DFT results

formula  space group  theory  result
Sr2MnAsO6  I4/m  r2SCAN+U  Vzz(Sr) -1.52 ×10²¹ V/m²; ηQ(Sr) 0.00; absolute value of the nuclear quadrupole coupling constant of strontium 11.2 MHz; highest zero-field quadrupole resonance frequency of the Sr nuclei 1.87 MHz; Vzz(Mn) -1.97 ×10²¹ V/m²; ηQ(Mn) 0.00
Sr2PdAuGa4  Amm2  r²SCAN  color coordinate L* 75; CIE a* 9; CIE b* -2; CIELAB chroma C* 9
NaCaZnScSi4O12  C2  r²SCAN  electron effective mass along a direction 20° from [10−1] 0.45 m₀; electron effective mass along b 0.48 m₀; electron effective mass along a direction 15° from [101] 0.50 m₀
ZnCo3F8  C222  r2SCAN+U  C11 77.4 GPa; C12 38.4 GPa; C13 49.8 GPa; C22 79.6 GPa; C23 42.0 GPa; C33 128 GPa